Q: What does spin-polarised G0W0@r²SCAN+U give for ferropseudobrookite (ferrous dititanate) (start: r²SCAN+U)?
A: The energy separation from the CBM up to the lowest empty d state in one-shot GW on r2SCAN+U is 0.00 eV.

Q: What does spin-polarised G0W0@r²SCAN+U give for LiNiMnO4 [Imma] (start: r²SCAN+U)?
A: The energy separation from the CBM up to the lowest empty d state in one-shot GW on r2SCAN+U is 0.00 eV.